{"compound": "RbPbVO5", "space_group": "C2/c", "method": "r²SCAN", "occupation n_3d per V atom": 2.9, "barycentre of the filled part of the V 3d band referenced to the valence band edge Ev [eV]": -2.70, "occupation n_2p per O atom": 4.9, "barycentre of the filled part of the O 2p band referenced to the valence band edge Ev [eV]": -1.64}
{"compound": "K₂VS₂F", "space_group": "P3̄m1", "method": "r²SCAN", "occupation n_2p per F atom": 5.8, "barycentre of the filled part of the F 2p band referenced to the valence band edge Ev [eV]": -4.94}
{"compound": "Gd₃CmZr₄O₁₄", "space_group": "R3̄m", "method": "r²SCAN", "Cm 5f PDOS per atom integrated over occupied states": 7.1, "mean energy of filled Cm 5f states referenced to the top of the valence band [eV]": -1.04, "occupation n_4d per Zr atom": 1.7, "barycentre of the filled part of the Zr 4d band referenced to the valence band edge Ev [eV]": -3.77, "occupation n_2p per O atom": 4.9, "barycentre of the filled part of the O 2p band referenced to the valence band edge Ev [eV]": -2.69}
{"compound": "Y₂PdIn", "space_group": "P4/mmm", "method": "r²SCAN", "occupation n_5p per In atom": 2.3, "occupied In 5p band center relative to the Fermi level [eV]": -2.06}